First-principles data

HSE06 hybrid DFT gives Nd on Cu's site in Cu2Al2SeS3 in C2 (remark: 4f levels left out) a transition level above valence band (-1/-2) of 2.79 eV and a transition level below conduction band (-1/-2) of 0.06 eV. HSE06 hybrid DFT predicts that Ti vacancy in ilmenite-type TiSnO3 in R-3 (remark: further charges may be stable) has a transition level above valence band (0/-1) of 0.01 eV, a transition level below conduction band (0/-1) of 1.88 eV, a transition level above valence band (-1/-2) of 0.06 eV, a transition level below conduction band (-1/-2) of 1.83 eV, a transition level above valence band (-2/-3) of 0.13 eV and a transition level below conduction band (-2/-3) of 1.76 eV. r2SCAN meta-GGA predicts that the (111) surface of Bi3TiO7 in C222_1 (O-terminated, with O and Bi2O beneath) has a work function of 5.84 eV. r2SCAN meta-GGA predicts that the (201) surface of YGa6 in P4/nbm (Ga-terminated, with Ga and YGa2 beneath) has a tensile surface stress averaged over directions of 0.5 N/m. r2SCAN meta-GGA predicts that the (100) surface of inverse Heusler Fe2NiSi (FeSi-terminated, with FeNi beneath) has a work function of 4.00 eV. r²SCAN+rVV10 with HSE06 band edges gives the copper self-interstitial in CuSbS3 in R-3 (remark: further charges may be stable) a transition level above valence band (+1/-1) of 0.82 eV and a transition level below conduction band (+1/-1) of 0.05 eV. r2SCAN meta-GGA gives the (001) surface of LaNiO3 in Pnma (terminated by 2 O, with O beneath) a moment within spheres of topmost atoms (Ni) of 0.86 μB. r²SCAN with HSE06 band edges predicts that an oxygen substitutional on sulfur in Zn3P2S8 in P-4n2 (Wyckoff 8i, x = 0.03, y = 0.24, z = 0.37, growth conditions giving the defect its lowest formation energy) (remark: further charges may be stable) has a formation energy with Fermi level at valence band top (charge 0) of 0.39 eV. r2SCAN meta-GGA predicts that the (101) surface of BeGeAs2 in I-42d (terminated by half a layer of As, with Be beneath) has a surface energy of 1.08 J/m2. r2SCAN meta-GGA gives a magnesium substitutional on hafnium neighboring a titanium substitutional on hafnium in HfO2 in Pca2_1 a transition level above valence band (-2/-3) of 3.75 eV. r²SCAN+rVV10 gives an excess electron self-trapped as a small polaron in Ag2GeTe2S in Cmc2_1 (remark: no self-trapped carrier was found) a trapping energy of 0.00 eV. r2SCAN meta-GGA gives Sc2InO in Cmcm a computed band gap of 0.00 eV.